Calculated properties

a-InGaO (In:Ga = 1:1), O atom (bonded to 3 Ga; 2.87 Å from the defect) at an O vacancy holding two H (charge +2; as one H on metal and a hydroxyl; the missing O was bonded to 2 In and 1 Ga; nearest metals Ga at 1.9 Å, In at 2.3 Å, In at 2.3 Å, Ga at 3.6 Å and In at 3.7 Å) | HSE06 on r²SCAN geometries (remark: such values missed their lab check; a learned potential made the glass) | electric quadrupole coupling constant C_Q of the O-17 nucleus: 6.04 MHz